Computed values

Bi₀.₅Eu₀.₅VO₄ [I4₁/amd], random solid solution by DFT (r2SCAN) -> mean first-shell distance R for Bi–O pairs 2.44 angstrom, mean first-shell distance R for Eu–O pairs 2.42 angstrom